Computed values

[a mean-field microkinetic model on optB88-vdW//rev-vdW-DF2 (worse than guessing on published processes)] thermal ALD of Rh on Rh(111) from Rh(CH2CHCHCH2)Cp, then N2H4, doses: 10 Pa for 2 s then 100 Pa for 10 s, with 5 s purges (remark: this model missed its lab check; the precursor already loosens a ligand as it lands; the model has no sink for the precursor's carbon, so any that stays limits growth; no growth of Rh, with solid C favoured; that may be false, as this functional puts deposition too far uphill; not yet steady): net Rh growth per cycle (100 °C) = 0.013 atoms/nm²